Within G₀W₀@r²SCAN (with r²SCAN's spin-orbit coupling added), Bi4Ta2O11 (P-1, No. 2) is found to have a theoretical excess of the least direct gap over the band gap by G0W0 with spin-orbit coupling of 0.00 eV.

Within r²SCAN+rVV10, cubic SnTe(111) on hexagonal MoSe2(0001) is found to have a work of separation of 0.292 J/m², a shortest distance across of 3.19 Å and an interface dipole of -0.284 eV.

a-ZrO2 with an AlTi metal gate was studied in r²SCAN (remark: a learned potential made the glass), where its work function of the parted electrode equals 3.74 eV and its unrelaxed work of separation equals 2.91 J/m².

Within r²SCAN+rVV10, TiO2(100) (P42/mnm) on orthorhombic PbZrO3(011) is found to have a work of separation of 1.00 J/m², a shortest distance across of 1.75 Å and an interface dipole of 0.905 eV.

Within r²SCAN+rVV10, R-3c CaCO3(21-34) on F-43m ZnS(110) is found to have a work of separation of 0.483 J/m², a shortest distance across of 2.03 Å and an interface dipole of -1.19 eV.

P63/mmc Ru(10-10) on P212121 GeF2(101) was studied in r²SCAN+rVV10 (remark: this method failed a lab check: work of separation), where its work of separation equals 1.69 J/m².

tetragonal BiOI(001) on tetragonal Cu2ZnSnS4(100) was studied in r²SCAN+rVV10, where its work of separation equals 0.199 J/m².

Within r²SCAN+rVV10, orthorhombic ScAlN2(010) [wurtzite (10-10)] on orthorhombic Rh2S3(001) is found to have a work of separation of 1.81 J/m², a shortest distance across of 1.71 Å and an interface dipole of -2.68 eV.

orthorhombic Cs2P3(001) on cubic RbAu(110) was studied in r²SCAN+rVV10, where its work of separation equals 0.230 J/m², its shortest distance across equals 3.44 Å and its interface dipole equals -1.16 eV.

Within r²SCAN+rVV10, the Nb(110)–CaTiO3(001) interface (remark: this method failed a lab check: a work of adhesion's change between two substrates) is found to have a work of separation of 2.07 J/m², a work of adhesion (at most twice the metal's surface energy) of 2.07 J/m² and a contact angle of 99.4 degrees.

Within r²SCAN+rVV10 with HSE06 band edges, a rhombohedral LaCuO2(01-12)/tetragonal Cu2CdSiTe4(001) stack is found to have a valence offset (film less substrate) of -1.46 eV and a conduction offset (film less substrate) of 1.22 eV.

Within r²SCAN+rVV10, the V(110)–Ti-terminated Ti2SnC(0001) interface is found to have a work of separation of 4.50 J/m², a work of adhesion (at most twice the metal's surface energy) of 4.50 J/m², a contact angle of 57.5 degrees and a spacing of 2.41 Å.

Within r²SCAN+rVV10 with HSE06 band edges, tetragonal Ta5Ge3(211)/rhombohedral Th3N4(0001) (remark: this method failed a lab check: a barrier's change between two metals on one substrate) is found to have an electron barrier of 0.789 eV and a hole barrier of 1.45 eV.

Within HSE06 with spin–orbit coupling, the junction between AlxGa1−xN (x = 0.1875) and AlxGa1−xN (x = 0.5625), strained to Al0.1875Ga0.8125N (0001) is found to have an electron barrier from the first layer into the second of 0.450 eV, a theoretical first layer's gap of 3.60 eV and a theoretical second layer's gap of 4.30 eV.

orthorhombic Na2S5(110) on tetragonal AlGaAs2(100) [zincblende (110)], lattice match 2 was studied in r²SCAN+rVV10, where its work of separation equals 0.606 J/m², its shortest distance across equals 2.20 Å and its interface dipole equals -1.45 eV.

a cubic PrN(100)/cubic InP(100) stack was studied in r²SCAN+rVV10 with HSE06 band edges (remark: 4f levels left out), where its valence offset (film less substrate) equals 0.0538 eV and its conduction offset (film less substrate) equals -0.910 eV.

cubic Ni(111) on hexagonal AuSn(0001) was studied in r²SCAN+rVV10, where its shortest distance across equals 2.53 Å and its contact potential equals 0.145 eV.

monolayer PtS2 on Tl(0001) was studied in r²SCAN+rVV10, where its unrelaxed work of separation equals 0.637 J/m², its spacing equals 2.66 Å, its work function of the contact equals 3.62 eV and its change of vacuum level on adding the sheet equals 1.38 eV.

hexagonal CdSe(10-10) on monoclinic V2O5(001) was studied in r²SCAN+rVV10, where its work of separation equals 0.251 J/m², its shortest distance across equals 2.36 Å and its interface dipole equals -1.34 eV.

cubic V3Sb(100) on cubic CoSi(100) was studied in r²SCAN+rVV10, where its work of separation equals 3.51 J/m², its shortest distance across equals 2.19 Å and its contact potential equals -1.14 eV.

cubic Ag(100) on SnSe(010) (Cmcm) was studied in r²SCAN+rVV10, where its shortest distance across equals 2.78 Å and its interface dipole equals 0.349 eV.

Within r²SCAN+rVV10 with HSE06 band edges, an arsenene/Bi2Te3 heterobilayer (remark: this method failed a lab check: barrier for holes) is found to have a hole barrier from the lower sheet into the upper of 0.0651 eV.

Within r²SCAN+rVV10, orthorhombic BaCO3(101) on rhombohedral LaAlO3(01-12), lattice match 3 is found to have a shortest distance across of 2.51 Å.

Within r²SCAN+rVV10, F-43m AlP(100) on I-4 Cu2ZnSnS4(001), fit 2 is found to have a work of separation of 2.71 J/m², a shortest distance across of 2.25 Å and an interface dipole of 1.21 eV.